single silicon vacancy near the boundary between SiO2 and (001) Si0.75Ge0.25 epitaxially strained to Si, depth in Si0.75Ge0.25 = 3.3 Å relative to interface 2, first-shell neighbours 1×Ge, 3×Si / r²SCAN (remark: one site in one model; one charge is only metastable; a nearby site is lower; a lower state of another sort isn't counted; not converged with the cell's size; the same calculation in HSE06 missed its lab check) / E(+1/0) − E_V, with E_V of Si0.75Ge0.25 -0.31 eV
N on Si's site near the interface of pseudomorphic Si0.75Ge0.25 on Si(001), 3.7 Å into the Si from interface 1 / r²SCAN (remark: one site in one model; one charge is only metastable; the same calculation in HSE06 missed its lab check) / E(+1/0) − E_V, with E_V of Si0.75Ge0.25 -0.10 eV